| compound | system | functional | remark | d_TS(Ni-N), breaking bond [Å] | absolute value of the transition-state imaginary frequency, frozen slab [cm-1] | net Bader charge of the adsorbate at the transition state [e] | zero-point energy correction to the forward activation energy [eV] |
|---|---|---|---|---|---|---|---|
| reaction Ni(iPr-dad)2* → Ni(iPr-dad)* + iPr-dad* on Al/Ni-terminated NiAl(110) | iPr-dad: 1,4-diisopropyl-1,4-diazabutadiene | rev-vdW-DF2 | DFT didn't follow the whole path | 1.90 | 21 | -0.70 | -0.06 |